| Compound | Symmetry | Case | Method | Remark | γ_surf [J/m^2] | experiment |
|---|---|---|---|---|---|---|
| AuAg | No. 59 | (010) surface plane, 10.1 Å film | PBE+D3(BJ) | doubtful: it includes the strain energy of another functional's geometry | 1.54 | - |
| HfZrNbN₃ | No. 107 | (110) surface plane, 4.5 Å film | PBE | doubtful: it includes the strain energy of another functional's geometry | 1.29 | - |
| hcp Cd | - | (0001) surface plane, 11.3 Å film | MACE-MPA-0 (machine-learned potential) | - | 0.21 | Cd (phase not stated): mean surface energy = 0.675 J/m² (563 to 573 K) |
| LiPdGa₂ | No. 225 | (110) surface plane, 8.8 Å film | PBE | - | 0.71 | - |
| omega-phase Ti | - | (112̄0) surface plane, 6.8 Å film | MEAM (force field) | - | 2.17 | Ti (P63/mmc): mean surface energy = 1.7 J/m² |
| MnS | No. 225 | (110) surface plane, 6.8 Å film | PET-OMat-S (machine-learned potential) | - | 0.75 | - |
| In₃Ga₂P₄As | No. 160 | (112̄0) surface plane, 6.2 Å film | PBEsol | doubtful: it includes the strain energy of another functional's geometry | 0.71 | - |
| Si2CGe | Pmn21 | (100) surface, 8.5 Å film | r2SCAN | doubtful: it includes the strain energy of another functional's geometry | 1.19 | - |